Calculated properties

crystal & case & functional & remark & net growth per cycle (GPC) of Si at 100 °C [atoms/nm²] & net growth per cycle (GPC) of Zr at 100 °C [atoms/nm²] \\
\hline
thermal ALD of ZrSi2 on Si-terminated ZrSi2(021) (axes c < a < b) from ZrF4, then Si2Cl6, then H2 & doses: 10 Pa for 2 s then 100 Pa for 10 s then 100 Pa for 10 s, with 5 s purges & a mean-field microkinetic model on r2SCAN+rVV10//rev-vdW-DF2 (worse than guessing on published processes) & this model missed its lab check; some by-products' volatility is assumed; no growth of ZrSi2, with solid ZrF4 favoured; that may be false, as this functional puts deposition too far uphill & 0.00 & 0.00 \\